Calculated properties

- hcp Ir (space group #194): DFT-PBEsol lowest optical phonon at the zone centre (negative if imaginary) 126.5 cm⁻¹
- C40 Si$_2$W, -2% (11$\bar{2}$0) biaxial strain: PET-MAD-S 1.6 (machine-learned potential) lowest optical phonon at the zone centre (negative if imaginary) 156.1 cm⁻¹
- PTaF8 (space group Cmmm): PBE+D3(BJ) lowest optical phonon at the zone centre (negative if imaginary) -240.9 cm⁻¹
- Pb3SnS2Se2 (space group Pmmm): revPBE lowest optical phonon at the zone centre (negative if imaginary) -93.35 cm⁻¹
- WC-type NNb (space group #187), +0.5% (0001) biaxial strain: PET-MAD-S 1.6 (machine-learned potential) lowest optical phonon at the zone centre (negative if imaginary) 495.2 cm⁻¹
- MoSeTe (space group P-6m2), +1.5% shear strain between [11-20] and [0001]: r2SCAN+rVV10 lowest optical phonon at the zone centre (negative if imaginary) 23.88 cm⁻¹
- Al$_6$Cu$_2$Mo$_2$Ta (space group #8): PET-OMat-S (machine-learned potential) lowest optical phonon at the zone centre (negative if imaginary) 83.75 cm⁻¹
- CuRu$_3$ (space group #25): DFT-PBEsol lowest optical phonon at the zone centre (negative if imaginary) 129.1 cm⁻¹
- 2H-S$_2$Ta: DFT (LDA) lowest optical phonon at the zone centre (negative if imaginary) 35.66 cm⁻¹
- CoRhRu (space group #156): MACE-MPA-0 (machine-learned potential) lowest optical phonon at the zone centre (negative if imaginary) 103.1 cm⁻¹
- NiPtSi (space group #216), external pressure of 10 GPa: PET-OMat-S (machine-learned potential) lowest optical phonon at the zone centre (negative if imaginary) 206.8 cm⁻¹
- Bi-I, -0.5% (0001) biaxial strain: DFT-PBEsol lowest optical phonon at the zone centre (negative if imaginary) 67.81 cm⁻¹